crystal  system  theory  remark  result
Ir(111) with 1.0 F per nm² on its terrace  etch step *IrF3 + *F → IrF4(g) (the Ir is an adatom, and takes F from the terrace), 1.02 nm² cell  r2SCAN+rVV10  not checked against measurements; a higher saddle may lie on the way; the open-shell product is less sure  largest cumulative energy rise from any state to a later one on the reaction and desorption pathway 3.26 eV
(2×1)-reconstructed Si(100) carrying one Cl on every dimer atom  etch step (*Si)2(*SiCl)Si• + F2(g) → (*Si)2(*SiCl)SiF + F(g) (the dangling bond taking F from F2), A = 1.18 nm² per surface cell  r2SCAN+rVV10  this method missed its lab check on barriers; its electronic state is in doubt; no saddle was found; other bonds change too; semilocal DFT tends to lower or remove radicals' barriers  largest cumulative energy rise from any state to a later one on the reaction and desorption pathway 3.61 eV
hydroxylated α-cristobalite SiO2(101) with 4.9 single silanols per nm²  reaction O-Mo(NMe2)3* → O-MoH(NMe2)2* + MeN=CH2 (β-hydride elimination; following O-H* + Mo(NMe2)4 → O-Mo(NMe2)3* + HNMe2; the grafted Mo is bonded to one O of the surface), lateral cell area of 1.63 nm²  rev-vdW-DF2//r2SCAN+rVV10  not checked against measurements; a structure isn't fully relaxed  max(Ej − Ei) over all states i and later states j of the reaction path, including the desorbed state 2.02 eV
hydroxylated monoclinic HfO2(001), with 7.6 bridging OH per nm²  reaction O-H* + Ti(OiPr)4 → O-Ti(OiPr)3* + iPrOH (first ligand exchange), 1.06 nm² cell  HSE06-D3(BJ)//r2SCAN+rVV10  r2SCAN+rVV10 missed its lab check on barriers; a lower path may exist  max(Ej − Ei) over all states i and later states j of the reaction path, including the desorbed state 0.58 eV